Calculated properties

hybrid DFT (HSE06) run on orthorhombic antimony selenide, Moᵢ finished: r_min(Mo–Se), charge state q = +6 = 2.29 Å, r_min(Mo–Se), charge state q = +5 = 2.28 Å, r_min(Mo–Se), charge state q = +3 = 2.56 Å, r_min(Mo–Se), charge state q = -2 = 2.55 Å, r_min(Mo–Se), charge state q = -3 = 2.58 Å, r_min(Mo–Se), charge state q = -4 = 2.61 Å